tetragonal La5SnBi4 (No. 87) by r²SCAN+rVV10 -> first-neighbor distance r(La–Bi) 3.30 angstrom, first-neighbor distance r(La–Sn) 3.30 angstrom
trigonal NiIrAsO6 (No. 163) by DFT-HSE06 -> max abs(m) in Ni atomic spheres 1.72 μB, max abs(m) in Ir atomic spheres 0.84 μB